Computed values

[ωB97X-D3(BJ)] the gas-phase ligand exchange Sc(acac)3 + AlH3 → ScH(acac)2 + AlH2(acac), acac: acetylacetonate: length of the new scandium–hydrogen bond in the first reaction product = 1.82 Å, Mayer bond order of the first product's new scandium–hydrogen bond = 0.94, charge on Sc in the first product from Hirshfeld population analysis = 0.52 e, length of the new aluminum–oxygen bond in the second reaction product = 1.84 Å, Al–O Mayer bond order in the second product (new bond) = 1.38, Hirshfeld (stockholder) charge on the second product's Al atom = 0.41 e
[ωB97X-D3(BJ)] gas-phase formation of ScHBr₂ and SiBr(CH₃)₃ from ScBr₃ and SiH(CH₃)₃ via ligand exchange: length of the new scandium–hydrogen bond in the first reaction product = 1.78 Å, Mayer bond order of the first product's new scandium–hydrogen bond = 0.97, charge on Sc in the first product from Hirshfeld population analysis = 0.65 e, length of the new silicon–bromine bond in the second reaction product = 2.24 Å, Si–Br Mayer bond order in the second product (new bond) = 1.06, Hirshfeld (stockholder) charge on the second product's Si atom = 0.37 e